Co-Ag compound Co$_{5}$Ag$_{3}$ (P1, #1), gold atom occupying a silver lattice site (AuAg) (next to 6 Ag and 6 Co), 1-in-12 replacement by PBEsol -> substitutional energy -0.3 eV
Mg2Zn6Se3STe4 (Fmm2) by HSE06 -> enthalpy of mixing ΔH$_{mix}$ from the Pmm2 end members MgZn$_{3}$Se$_{2}$Te$_{2}$ and MgZn$_{3}$S$_{2}$Te$_{2}$ 4.775 meV per atom
tin platinum selenide (SnPt$_{4}$Se$_{10}$) (P$\bar{3}$m1, #164) by HSE06+D3(BJ) -> bulk modulus B$_{0}$ 65 GPa
Ca-La-Sn compound Ca$_{3}$La$_{3}$Sn$_{4}$ (Amm2, #38) by PBEsol -> DOS within ~0.4 eV of E$_{F}$ 0.651 states/eV per atom
Gd-Cd-Ga compound GdCdGa (P31m, #157), aluminum atom occupying a gallium lattice site (AlGa) (next to 6 Cd and 3 Gd), 1-in-9 replacement by PBEsol -> a-axis lattice constant 7.201 angstrom, lattice parameter c 4.369 angstrom, average of the 9 shortest interatomic distances from the doping site 2.903 angstrom, change in average atomic volume 0.269 %
nickel indium nitride (Ni$_{6}$In$_{2}$N) (Fm$\bar{3}$m, #225) by PBEsol -> DOS within ~0.4 eV of E$_{F}$ 0.621 states/eV per atom
ordered Hg$_{0.5}$Zn$_{0.5}$Te (Pna2$_{1}$, #33), (100) face, film thickness 11.5 Å by PBEsol -> electron affinity χ 4.1 eV
Mg-La-Ag compound Mg$_{5}$La$_{6}$Ag (Cmmm, #65), (010) face, film thickness 16.5 Å by BEEF-vdW -> work function φ 3.3 eV
nickel boride (Ni$_{2}$B) (Pnma, #62) by PBEsol -> lowest q = 0 optical phonon frequency ν$_{opt}$ (minus sign if imaginary) 107.3 1/cm
niobium tungsten germanide (NbWGe$_{4}$) (C2/m, #12), (110) face, film thickness 6.2 Å by SCAN -> DOS within ~0.2 eV of E$_{F}$ 0.575 states/eV per atom
PtTa$_{2}$Te$_{2}$Se$_{4}$ (C2/m, #12) by optB88-vdW (remark: doubtful: it includes the strain energy of another functional's geometry) -> formation energy per atom -0.6 eV per atom
Nb-V-W compound NbV$_{4}$W$_{5}$ (P4/mmm, #123) by r²SCAN -> cell volume per atom 15 A^3/atom